Computed values

| crystal | symmetry | theory | volume [Å³ per atom] |
|---|---|---|---|
| Re6SiGeC2 | P4/mmm | PET-OMat-S (machine-learned potential) | 13.6 |